Calculated properties

Crystal, System, Theory, Remark, log10 of the uptake selectivity for Si3N4 over SiO2 (ratio of rates) at 150 °C, log10 of the uptake selectivity for Si3N4 over SiO2 (ratio of rates) at 250 °C, log10 of the uptake selectivity for Si3N4 over SiO2 (ratio of rates) at 350 °C
a-Si3N4 with 4.3×10¹⁴ cm⁻² NH2 and 4.3×10¹⁴ cm⁻² NH versus a-SiO2 with 4.1×10¹⁴ cm⁻² OH, "initial uptake of HfCl4 after the inhibitor butanal (100 Pa; a full layer wherever it stays), precursor at 10 Pa", transition-state theory on rev-vdW-DF2//r2SCAN+rVV10 (no better than guessing on published processes), "this method missed its lab check on sticking probabilities; first steps on ideal surfaces, not a film's selectivity; one patch of a glass that a learned potential made; the slab has a lower form; this approach missed its lab check on selectivity", 0.1, 0.4, 1.0